DFT results

formula  symmetry  method  result
Ce2WMoN6  P2_1/c  DFT (r2SCAN)  ħω_p 2.80 eV; RMS Fermi velocity 2.60 ×10⁵ m/s; figure of merit ρ0λ 18.0 ×10⁻¹⁶ Ω m²; minimum plasma frequency 2.61 eV; plasma frequency along the direction where it is highest 2.92 eV; ρλ product along the best axis 17.0 ×10⁻¹⁶ Ω m²
CsKGa2Cl8  R-3  r2SCAN+rVV10  mean Bader atomic volume of cesium 37.5 Å^3; mean Bader atomic volume of potassium 22.1 Å^3; mean Bader atomic volume of gallium 10.9 Å^3; mean Bader atomic volume of chlorine 34.6 Å^3
thallium(I) acetylacetonate (C5H7O2Tl)  Iba2  r2SCAN+rVV10 shifted to the HSE06 gap  direct absorption edge (α = 1 μm⁻¹) 4.15 eV; calculated absorption edge offset above Eg 0.23 eV; direct absorption edge (α = 10 μm⁻¹) 4.20 eV; direct optical absorption coefficient α at λ = 589 nm 0.00 per μm; theoretical maximum power conversion efficiency of a 0.5 μm thick solar cell from direct absorption 0.0 %
Li2Al2SeS3  C2  DFT (r2SCAN)  11 component of the elastic stiffness tensor in Voigt notation 84.1 GPa; 12 component of the elastic stiffness tensor in Voigt notation 37.9 GPa; 13 component of the elastic stiffness tensor in Voigt notation 25.4 GPa; 22 component of the elastic stiffness tensor in Voigt notation 67.6 GPa; 23 component of the elastic stiffness tensor in Voigt notation 31.9 GPa; 33 component of the elastic stiffness tensor in Voigt notation 81.3 GPa
BaLa2Ag2In2  R-3m  DFT (r2SCAN)  DOS at EF 0.68 per eV per atom
Ir2TiSi  Cmcm  DFT (r2SCAN)  bulk modulus B0 249 GPa
TaNiAs2  P-3m1  DFT (r2SCAN)  number of electrons in occupied 4p states per As atom 3.6; occupied As 4p band center relative to the Fermi level -4.32 eV
SrEuNiWO6  F-43m  r2SCAN+U  distance to the convex hull 45 meV/atom; ρ_calc 7.83 g/cc
RbMnP2S7  C2  r2SCAN+rVV10  mean Bader charge on rubidium atoms 0.86 e; mean Bader charge on manganese atoms 1.35 e; mean Bader charge on phosphorus atoms 1.69 e; mean Bader charge on sulfur atoms -0.80 e
Ba3Pd2Au4  C2/m  DFT (r2SCAN)  mean Bader atomic volume of barium 26.3 Å^3; mean Bader atomic volume of palladium 26.2 Å^3; mean Bader atomic volume of gold 29.3 Å^3
Nb5GaGe2  I4/mcm  DFT (r2SCAN)  volume per atom 16.9 A^3/atom
FeNi4Cu  Pmmm  DFT (r2SCAN)  reflectivity (450 nm) 63 %; reflectivity (550 nm) 66 %; reflectivity (633 nm) 66 %; reflectivity (650 nm) 66 %